Computed values

PBE run on γ-germanium(IV) nitride [Fd-3m] finished: unit cell dimension a = 8.312 Å, mass per unit volume = 6.337 g/cm³, mean nearest-neighbour distance = 1.945 Å, mean separation ⟨d⟩ between germanium and its 4 closest neighbors = 1.981 Å [measured: a = 8.213 Å (γ, spinel), density 6.57 g/cm³ (γ, spinel)]
PBEsol run on Be1 Ga1 Ta3 [Cmmm] finished: enthalpy of formation = -0.26 eV atom⁻¹
PBEsol run on C1 N2 Nb6 [P312] finished: cell volume per atom = 13.3 Å3/atom
TPSS run on Al1 Ga1 In2 O6 [R3] finished: hole effective mass (harmonic mean over directions) = 1.849 m_0
PBEsol run on Al1 Ga2 N3 [I-4m2], magnesium on the aluminum site (MgAl), 1 out of 5 finished: ΔE_sub = 3.09 eV
PBEsol+D3(BJ) run on Hg1 Li1 P1 [R3m], neutral mercury vacancy (VHg), (111) biaxial strain ε = +3%, 24-atom cell, relative to the pure elements (remark: doubtful: it includes the strain energy of another functional's geometry) finished: E_f = 2.05 eV
PET-MAD-S 1.6 (machine-learned potential) run on Mo [Im-3m], (111) surface, 4.5 Å film finished: surface formation energy = 3.26 J/m2 [measured: Mo (bcc, Im-3m): mean surface energy 2.2 J/m²]
r2SCAN run on Hf5 N6 Ti1 [P4/mmm] finished: enthalpy of formation = -1.98 eV atom⁻¹
HSE06@PBE run on (100) orthorhombic zinc germanium nitride surface [Pna2_1], slab thickness = 13.6 Å finished: E_vac − E_CBM = 4.13 eV
PBEsol run on ordered CaTe0.5Se0.5 [P4/mmm] finished: calculated band gap Eg = 1.54 eV
PBEsol run on TaSTe [I-4m2], neutral Te vacancy, 24-atom cell finished: average outward relaxation of the first-neighbor shell around the defect = 0.127 Å, maximum displacement of a host atom from its unrelaxed position = 0.173 Å
PBEsol run on (10-10) Cu1 Nb1 surface [P6_3/mmc], slab thickness = 3.4 Å finished: mean nearest-neighbour distance = 2.396 Å, z_max − z_min of the slab's atomic positions = 1.732 Å, shortest nearest-neighbor distance = 2.331 Å